First-principles data

1. MgZnSi$_{2}$P$_{4}$ (space group I$\bar{4}$): DFT (r2SCAN) ΔH$_{f}$ -0.45 eV per atom
2. YNbGe (space group P4/nmm): revTPSS ΔH$_{f}$ -0.76 eV per atom
3. V$_{3}$GaC (space group Cmcm): DFT (r2SCAN) ΔH$_{f}$ -0.49 eV per atom
4. Ru2MnSn (space group Fm-3m): DFT (r2SCAN) ΔH$_{f}$ -0.22 eV per atom
5. ferroelectric rubidium dihydrogen phosphate: DFT (r2SCAN) ΔH$_{f}$ -1.96 eV per atom; vs lab value: RbH2PO4 (I-42d): formation enthalpy -2.0336 eV/atom (298 K)
6. Li$_{4}$Sr$_{3}$Si$_{2}$N$_{6}$ (space group C2/m): DFT (r2SCAN) ΔH$_{f}$ -1.07 eV per atom
7. FeCu$_{2}$Al$_{4}$ (space group I4/mmm): DFT (r2SCAN) ΔH$_{f}$ -0.21 eV per atom
8. sodium hexafluorocobaltate(III) (Na$_{3}$CoF$_{6}$) (space group P2$_{1}$/c): r2SCAN+rVV10 ΔH$_{f}$ -2.77 eV per atom
9. SrCo4O8 (space group C2/m): r2SCAN+U ΔH$_{f}$ -1.45 eV per atom
10. Ca$_{2}$AuSi$_{2}$ (space group Immm): DFT (r2SCAN) ΔH$_{f}$ -0.58 eV per atom
11. LaScGe (space group I4/mmm): DFT (r2SCAN) ΔH$_{f}$ -0.83 eV per atom
12. Sc$_{5}$Sb$_{3}$S (space group P6$_{3}$/mcm): DFT (r2SCAN) ΔH$_{f}$ -1.28 eV per atom
13. Mn$_{5}$Ga$_{2}$B$_{2}$ (space group Cmce): DFT (r2SCAN) ΔH$_{f}$ -0.23 eV per atom
14. Ga$_{2}$Si$_{2}$O$_{7}$ (space group C2/m): DFT (r2SCAN) ΔH$_{f}$ -2.54 eV per atom
15. magnesium thiogallate (MgGa$_{2}$S$_{4}$) (space group I$\bar{4}$): r2SCAN+rVV10 ΔH$_{f}$ -1.08 eV per atom
16. Mn$_{5}$RhAs$_{3}$ (space group Amm2): DFT (r2SCAN) ΔH$_{f}$ -0.42 eV per atom
17. NaAlSiO$_{4}$ (space group P2$_{1}$/m): DFT (r2SCAN) ΔH$_{f}$ -2.85 eV per atom; vs lab value: NaAlSiO4 (nepheline, P63): formation enthalpy -2092.8 kJ/mol (298 K)
18. FeTaTe$_{3}$ (space group P2$_{1}$/m): r2SCAN+rVV10 ΔH$_{f}$ -0.31 eV per atom
19. HfZr$_{2}$C$_{3}$ (space group P$\bar{3}$m1): OFR2 ΔH$_{f}$ -1.05 eV per atom
20. CaMg$_{2}$As$_{2}$ (space group P$\bar{3}$m1): DFT (r2SCAN) ΔH$_{f}$ -1.14 eV per atom
21. orthorhombic zinc tin nitride (space group Pna2$_{1}$): r2SCAN+rVV10 ΔH$_{f}$ -0.15 eV per atom
22. Mg3BN3 (space group P63/mmc): r2SCANh ΔH$_{f}$ -1.04 eV per atom
23. TaNiP (space group Pnma): DFT (r2SCAN) ΔH$_{f}$ -0.81 eV per atom
24. Ta$_{4}$BeB$_{3}$ (space group Pmm2): DFT (r2SCAN) ΔH$_{f}$ -0.77 eV per atom
25. MnFe$_{2}$B$_{4}$ (space group Immm): r2SCAN+rVV10 ΔH$_{f}$ -0.29 eV per atom
26. V5Cr (space group Cmmm): DFT (r2SCAN) ΔH$_{f}$ 0.02 eV per atom
27. Sc$_{7}$Tl$_{3}$ (space group Cmmm): DFT (r2SCAN) ΔH$_{f}$ -0.27 eV per atom
28. Y2CSe (space group P63/mmc): DFT (r2SCAN) ΔH$_{f}$ -1.40 eV per atom
29. CaSc$_{2}$O (space group R$\bar{3}$m): DFT (r2SCAN) ΔH$_{f}$ -1.39 eV per atom
30. HfTe (space group Pnma): DFT (r2SCAN) ΔH$_{f}$ -0.75 eV per atom
31. MgZnTi2O6 (space group R3): DFT (r2SCAN) ΔH$_{f}$ -2.95 eV per atom
32. ScNi$_{2}$Si$_{3}$ (space group I4/mmm): DFT (PBEsol) ΔH$_{f}$ -0.74 eV per atom